First-principles data

Calculations on Zr2Ru5InSi2 (space group P4/mbm) with DFT-r2SCAN yield a NN Ru–Si separation of 2.33 Å, a NN Ru–In separation of 2.74 Å and a NN Zr–Si separation of 2.77 Å.
Calculations on FrAuSe2 (space group No. 127) with r2SCAN+rVV10 yield an E_hull of 0.0 meV per atom, a volumetric mass density of 7.30 g/cm3 and a SOC-corrected formation energy of -0.678 eV atom⁻¹.
With DFT-r2SCAN, we obtain for LiAm3TaO6 (space group No. 167) a magnitude of the Am spin magnetic moment with spin-orbit coupling of 5.75 μ_B.
Calculations on C14 Laves phase ThTc2 with DFT-r2SCAN (remark: metallic, and in good metals electrons carry most of the heat) yield a κe (Wiedemann–Franz, 300 K) of 12 W/m·K, a B/G of 15.8, a longitudinal sound velocity of 3.89 km s⁻¹, a shear sound velocity of 0.94 km s⁻¹, an average elastic wave velocity vm of 1.07 km s⁻¹, a Debye temperature TD of 119 K and a κph,min of 0.45 W/m·K.
With DFT-r2SCAN, we obtain for Cr2N (space group P21/c) an average Cr Bader charge of 0.82 e and an average N Bader charge of -1.65 e.
Calculations on SrPdAl3 (space group Pnma) with DFT-r2SCAN yield an interband part of Im ε(ω) at a photon energy of 0.5 eV of 64, an interband part of Im ε(ω) at a photon energy of 0.75 eV of 52, an interband part of Im ε(ω) at a photon energy of 1 eV of 36, an interband part of Im ε(ω) at a photon energy of 1.25 eV of 24, an interband part of Im ε(ω) at a photon energy of 1.5 eV of 20 and an interband part of Im ε(ω) at a photon energy of 2 eV of 18.
With DFT-r2SCAN, we obtain for Ba2ScO3Br (space group No. 129) a volume of 20 Å³ per atom.
Calculations on Nb9WO25 (space group No. 5) with r2SCAN+U yield a Nb 4d electron count per atom (filled states) of 2.5, an occupied Nb 4d band centre relative to EF of -6.29 eV, a W 5d electron count per atom (filled states) of 3.1, an occupied W 5d band centre relative to EF of -6.77 eV, an O 2p electron count per atom (filled states) of 4.8 and an occupied O 2p band centre relative to EF of -5.13 eV.
Calculations on SrAg2NiF6 (space group No. 14) with r2SCAN+U yield a ΔEf of -2.4 eV atom⁻¹.
Calculations on SrCa2AsN (space group No. 123) with r2SCAN shifted to the HSE06 gap yield a calculated absorption threshold measured from the band-gap energy of 0.07 eV, a direct absorption onset at α = 10 μm⁻¹ of 2.48 eV, an absorption coefficient at 589 nm from direct transitions of 4.2 per μm and a photovoltaic efficiency limit of a 0.5 μm film from direct optical transitions of 28.2 %.
Calculations on Mn2Ru5 (space group No. 15) with DFT-r2SCAN yield a net magnetization of 0.0 Bohr magnetons per atom.
With DFT-HSE06, we obtain for AgS2O6F2 (silver(II) fluorosulfate) (space group No. 2) a size of the largest magnetic moment inside any silver atomic sphere of 0.59 μ_B.